DFT results

electron-attachment-induced cleavage of vapor-phase BClBr2 into neutral BClBr and the atomic bromine anion; PBE0-D3(BJ)//ωB97X-D3(BJ) (remark: not checked against measurements); thermochemical threshold energy at 0 K 0.95 eV
Ru(tmm) adsorbed on Ru/Si-terminated CsCl-type RuSi(110), tmm: trimethylenemethane; rev-vdW-DF2 (remark: this method missed its lab check); formation energy (against Ru(s), CH4(g) and H2(g)) 4.47 eV
Si(100)-(2×1), with one Cl on each dimer atom, etch step (*Si)2(*SiCl)SiCl + Br2(g) → (*Si)2SiBrCl + *SiBrCl (Br2 breaking the Si-Si dimer bond), 1.18 nm² cell; HSE06-D3(BJ)//r²SCAN+rVV10 (remark: r2SCAN+rVV10 missed its lab check on barriers; a ligand bridges two atoms, which the equation doesn't show; a lower path may exist); reverse barrier 1.15 eV
gaseous Si(nPr), name: propylsilicon; CCSD(T)//ωB97X-D3(BJ); adiabatic electron affinity 0.89 eV
free-standing (111) slab of polar orthorhombic (Pca21) HfO2 with 5 cation layers, polar axis c, with 2 × (O replaced by 2 F) on each face per 45 Å² cell; PBEsol on r²SCAN+rVV10 geometries (remark: not checked against measurements); energy of the crystal that it was cut from relative to the bulk monoclinic (P21/c) phase 60.0 meV per cation
gaseous GaH(NEtMe), name: (ethylmethylamido)hydridogallium; ωB97M-V//ωB97X-D3(BJ); change in the cation's energy on relaxing from the neutral's geometry -1.34 eV; change in the anion's energy on relaxing from the neutral's geometry -0.54 eV
perovskite SrTiO3 with 1 Sr replaced by La and 1 Ti by Al in a supercell of 4 formula units, lowest arrangement found, stress-free, space group P2, pseudocubic axes a ≤ b ≤ c, single domain at 0 K and fixed strain; r²SCAN+rVV10 with PBEsol's Born charges and ε∞ (remark: this method missed its lab check; a very soft mode makes the permittivity uncertain along one axis; functionals disagree on whether it's polar; omits the quantum motion that keeps real SrTiO3 non-polar); mean static permittivity 128; static permittivity along a 228; static permittivity along b 92.3; static permittivity along c 62.6
first-order saddle point along the gas-phase silylation pathway from HfI4 + Si2H6 to Hf(SiH3)I3 + SiH3I, singlet path; ωB97X-D3(BJ); Hf-H Mayer bond order (longer additional bond between the two reactants) 0.13; total Hirshfeld charge on the first reactant's atoms 0.01 e
SiHI on (010)-oriented NiSi with a mixed Ni/Si terminating layer (crystal axes chosen so that b < a < c); rev-vdW-DF2; net Bader charge on the adsorbate -0.13 e; work function change on adsorption (one adsorbate per 1.16 nm²) -0.21 eV; highest harmonic wavenumber of the adsorbate 2078 cm-1
loss of one H from BH2OC(CH3)(CHC(CH3)(O))* to form BHOC(CH3)(CHC(CH3)(O))* and H* on cobalt (0001); RPBE//rev-vdW-DF2; energy of the transition state relative to the gas-phase reactant 0.84 eV
the reaction SiH2F* → SiHF* + H* on Co/Si-terminated CoSi(100); optB88-vdW//rev-vdW-DF2 (remark: not checked against measurements); reaction energy (each species adsorbed separately) 0.30 eV
clean GaN(10-10) surface, ordered monolayer of the thiol C12H26S (R-SH → RS* + H*, R = dodecyl, H* on a surface anion); rev-vdW-DF2 (remark: this kind of calculation missed its lab check); packing density with the lowest energy per molecule (out of 2.43, 3.04 and 4.06) 4.06 molecules/nm²
gas-phase dissociative ionization e⁻ + InF3(py) → InF3⁺ + pyridine + 2 e⁻, py: pyridine; r²SCAN-D4//ωB97X-D3(BJ) (remark: not checked against measurements); thermochemical threshold energy at 0 K 14.17 eV
gas-phase cleavage of the parent ion CrOCl2⁺ into the fragment ion CrOCl⁺ and atomic Cl; ωB97M-V//ωB97X-D3(BJ) (remark: not checked against measurements; a ground state's spin is unsure); dissociation energy at 0 K 2.12 eV
clean Mo(110), C atom (bonded to 3 H and Pt, and to 2 Mo of the surface) of intact adsorbed Pt(MeCp)Me3, coverage 0.89 per nm²; PBEsol ΔSCF on r²SCAN+rVV10 geometries (remark: its lab check passed, but had no case like this; partly dissociated, with a bond stretched by over 18%); core-level C 1s binding energy (from the Fermi level, calibrated to one measured line) 284.05 eV
N2H4 adsorbed on Cl-precovered Ru(0001) with 6.9 Cl atoms per nm², 1.02 nm² cell; rev-vdW-DF2; shortest bond from adsorbate N to surface Ru 2.16 Å; N-H bond length within the adsorbate 1.03 Å; N-N bond length within the adsorbate 1.46 Å